C₁₄H₁₂O₅ (space group P-1) by r²SCAN+rVV10 -> nearest-neighbour C–H distance 1.08 Å, nearest-neighbour C–O distance 1.21 Å, nearest-neighbour C–C distance 1.36 Å
Cr3IrN (space group Pm-3m) by r²SCAN with spin–orbit coupling -> μ_orb of Cr (spins ∥ c) 0.023 Bohr magnetons, m_orb(Cr) for M ∥ a 0.025 Bohr magnetons
CaPdAu2Ga4 (space group R-3m) by r²SCAN -> small-sphere absorption in water over the 400–700 nm range 13 μm²/μm³, small-sphere absorption in water over the 700–1350 nm range 2.6 μm²/μm³
BaIn₃Sn (space group Cmcm) by r²SCAN -> lightness (L*) 83, a* value -2, colour coordinate b* -2, CIELAB chroma C* 3